Computed values

GeSi5 (space group #119), B on the Si site (site 1 of 3), 1/25 substitution; DFT (PBE) (remark: doubtful: it includes the strain energy of another functional's geometry); energy of substitution 0.92 eV
SnGeSi4 (space group #8), In on the Si site (site 3 of 8), 1/24 substitution; r2SCAN meta-GGA; energy of substitution 0.88 eV
Pb4S2SeTe (space group R3m), Br substituting for Se, 1 in 4; r2SCAN meta-GGA; energy of substitution 0.20 eV
SnSSe (space group #156), Cl on the Se site, doped at 1 in 9, biaxially strained by -1.2% in the (0001) plane; PET-OMat-S+D3(BJ) (machine-learned potential); energy of substitution -1.19 eV
nevskite (BiSe) (space group P-3m1), Pb substituting for Bi (site 1 of 3), 1 in 18; rev-vdW-DF2; energy of substitution 0.41 eV
TiSiC2 (space group #156), vanadium on the Ti site (site 1 of 3), 1/9 substitution; TPSS (remark: doubtful: it includes the strain energy of another functional's geometry); energy of substitution 0.59 eV
GeTiO4 (space group #65), vanadium on the Ti site, 1/4 substitution; DFT (PBEsol) (remark: doubtful: it includes the strain energy of another functional's geometry); energy of substitution 2.22 eV
lithium niobite (LiNbO2), N on the O site, 1/16 substitution; DFT (PBEsol); energy of substitution 2.96 eV
β-Si3N4, Se on the N site (site 2 of 2), 1/16 substitution; DFT-LDA (remark: doubtful: it includes the strain energy of another functional's geometry); energy of substitution 6.91 eV
ordered HfSe1.5Te0.5 (space group #156), P on the Se site (site 3 of 3), 1/12 substitution; DFT-LDA (remark: doubtful: it includes the strain energy of another functional's geometry); energy of substitution 1.60 eV
InGa4P2As3 (space group #160), Pb on the In site, 1/4 substitution; revTPSS (remark: doubtful: it includes the strain energy of another functional's geometry); energy of substitution 1.43 eV
rock-salt TiN (space group Fm-3m), O substituting for N, 1 in 16; DFT (PBE); energy of substitution -1.67 eV
Ta3Sn (space group #223), Ti on the Ta site, 1/24 substitution; MACE-MPA-0 (machine-learned potential); energy of substitution -0.42 eV
Sn3Si5Ge8 (space group Pmm2), Sb substituting for Si (site 3 of 4), 1 in 10; DFT-LDA (remark: doubtful: it includes the strain energy of another functional's geometry); energy of substitution 0.60 eV
PdAu2In3 (space group #65), Ag on the Pd site, 1/6 substitution; DFT (PBEsol); energy of substitution 0.29 eV
NbPt2Si3 (space group #26), Ge on the Si site (next to 1 Nb, 5 Pt and 2 Si), 1/12 substitution; r2SCAN+D3(BJ)-ATM+SOC (remark: doubtful: it includes the strain energy of another functional's geometry); energy of substitution 0.48 eV